First-principles data

We ran DFT-LDA on B substituting for C (site 1 of 3) in Si2CGe in Cm (11.1% B) and found that its a-axis lattice constant is 11.56 Å, its cell length b is 3.354 Å, its c-axis length is 10.00 Å, its average distance from the impurity site to the 4 nearest atoms is 1.978 Å and its relative change in volume per atom is 0.621 %.